DFT results

Compound	Space group	Case	Functional	Remark	Result
Co-Au-In-Sn compound Co₂Au₁₀In₃Sn	Cm	-	DFT-HSE06	doubtful: it includes the strain energy of another functional's geometry	energy of mixing from CoAu5In2 and CoAu5Sn2 in the Pm structure -10.06 meV/atom
Ta5MoCo4	P4/mmm	-	DFT-PBEsol	-	density of states within about 0.4 eV of the Fermi level 1.117 states/eV per atom
calcium indium oxide (CaIn₂O₄)	Cmcm	-	DFT-PBEsol	-	formation energy -2.05 eV/atom
yttrium platinum aluminum germanide (Y₂PtAl₆Ge₄)	R3̄m	neutral antisite germanium on the aluminum sublattice (next to 3 Ge and 1 Pt), 52 atoms per supercell, pure elements as reference	PET-OMat-S (machine-learned potential)	-	formation energy 0.86 eV